First-principles data

Formula; Space group; Case; experiment; Theory; Remark; Calculated band gap [eV]
alpha-CdSO4; -; (100)-oriented surface, 13.0 Å film; -; GGA-PBEsol; -; 2.97
SnSi2Ge3; I-4m2; -; -; GGA-PBE; -; 0.20
Ni3CuI8; C2/m; -; -; LDA; -; 0.00
CdMgZn4Se6; P3m1; -; -; HSE03; -; 2.18
C; Fd-3m; -; band gap 5.45 eV (diamond); HSE03; -; 5.09
InAg; -; (100)-cut slab, about 7 Å thick (on the ordered crystal's own axes), with Bi for the outermost In; -; rev-vdW-DF2; -; 0.00
NbTaLi2O6; R3; -; -; r²SCAN; -; 3.91
B1 YN; -; -; band gap 1.5 eV; rev-vdW-DF2; doubtful: the gap is so narrow that the bands may be crossed or inverted; 0.14
CsCl-type ZnGd; -; (110)-oriented surface, 5.0 Å film; -; GGA-PBEsol; -; 0.00
ZrHfN2; P4/mmm; (110)-oriented surface, 4.5 Å film; -; LDA; -; 0.00
3C-SiC; F-43m; (110) surface, 15.4 Å film, hydrogen-capped; bulk SiC (β, sphalerite, F-43m): band gap 2.3 eV (298 K); GGA-PBEsol; -; 1.55
SnO2; I-4; (100)-oriented surface, 10.0 Å film; SnO2 (phase not stated): band gap 3.5 eV (approximate value, undoped n-type); HSE06@PBE; -; 3.39
AlGaInAs3; P3m1; (11-20)-oriented surface, 8.1 Å film; -; GGA-PBEsol; -; 1.02
TiGeSi; -; (010)-cut slab, about 9 Å thick (on the ordered crystal's own axes); -; GGA-PBEsol; -; 0.00
BiSbTe3; R3m; 2D sheet, 2 layers; -; HSE06@PBE; -; 0.69
rhombohedral GeTe; -; -; optical gap 0.5 eV; GGA-PBE; -; 0.39